First-principles data

According to PET-OMat-S (machine-learned potential), the Vac_Ge⁰ defect (site 7 of 11) in SnGe₁₅ in Amm2 (32-atom simulation cell, Sn-rich chemical potentials) has a formation energy E_f of 1.60 eV.

At the LDA level, the Ge_Si⁰ defect (next to 4 Ge) in SnSiGe₂ in Pm (supercell size: 32 atoms, reference: pure elements) (remark: doubtful: it includes the strain energy of another functional's geometry) shows a formation energy E_f of -0.14 eV.

At the HSE level, the Vac_Ga⁰ defect (site 1 of 3) in Ga₈NiMg₂ in P4/mmm (supercell size: 33 atoms, reference: pure elements) (remark: doubtful: it includes the strain energy of another functional's geometry) shows a formation energy E_f of -0.07 eV.

At the r2SCAN+SOC level, the Vac_Sn⁰ defect in SnCuBa in P6₃/mmc (supercell size: 24 atoms, reference: pure elements) (remark: doubtful: it includes the strain energy of another functional's geometry) shows a formation energy E_f of 1.92 eV.

According to r2SCAN+SOC, the Vac_N⁰ defect in IrZr₃N in Cmcm (supercell size: 30 atoms, reference: pure elements) has a formation energy E_f of 4.32 eV.

At the HSE level, a neutral Nb-on-Br antisite (site 1 of 3) in Cs5Nb2S4Br9 in Immm (40-atom cell, from the pure elements) shows a formation energy E_f of 9.01 eV.

At the GGA-PBEsol level, the Vac_Pd⁰ defect in Zn₂PdY₃ in P4/mmm (supercell size: 24 atoms, reference: pure elements) shows a formation energy E_f of 2.33 eV.

According to r²SCAN, a neutral Cu vacancy in CrPt6Cu in Fm-3m (32-atom cell, from the pure elements) has a formation energy E_f of 1.12 eV.

At the HSE level, the Vac_Ca⁰ defect in PdCa₂H₄ in I4/mmm (supercell size: 35 atoms, reference: pure elements) (remark: doubtful: it includes the strain energy of another functional's geometry) shows a formation energy E_f of 6.07 eV.

At the rMS-RPBEl level, the Hᵢ⁰ defect in Ir₃Mg in I4/mmm (32-atom simulation cell, Ir-rich chemical potentials) (remark: doubtful: it includes the strain energy of another functional's geometry) shows a formation energy E_f of 0.58 eV.

According to GGA-PBEsol, the Vac_Al⁰ defect (8-fold site) in AlFe₂Si in Pm3̄m (supercell size: 32 atoms, reference: pure elements) has a formation energy E_f of 3.27 eV.

According to HSE, the Cᵢ⁰ defect in SnLaMg in P4/nmm (supercell size: 24 atoms, reference: pure elements) (remark: doubtful: it includes the strain energy of another functional's geometry) has a formation energy E_f of 1.54 eV.